Calculated properties

## Ge5Te2 in P-3m1
r²SCAN+rVV10 results
volume per atom: 26.2 Å3/atom

## τ7-Al3Fe2Si3
r²SCAN results
K0: 157 GPa

## trigonal CdP2O6N2H6 in P-3, trigonal
r²SCAN+D4 results
ΔHf: -1.38 eV per atom

## RbCu2TaS4 in C2/m, (001) surface
r²SCAN results
work function: 2.16 eV

## monoclinic In16PdGe7S32 in C2/m, monoclinic
r²SCANh results
mass density: 4.58 g/cm³
energy relative to competing phases: 109 meV per atom

## hexagonal GaNi3TbB in P6/mmm, hexagonal
r²SCAN results
mass density: 8.94 g/cm³
energy relative to competing phases: -26 meV per atom
electronic DOS g(EF): 0.58 per eV per atom

## InVO4 in Cmcm
r²SCAN results
mass density: 4.69 g/cm³
energy relative to competing phases: -44 meV per atom
energy of cohesion: 5.35 eV per atom
measured: InVO4 (phase not stated): density 4.61 g/cm³ (crystalline phase)

## tetragonal Al4GaAs5 in I-4, tetragonal
r²SCAN+rVV10 results
magnetic moment per atom: 0.00 Bohr magnetons per atom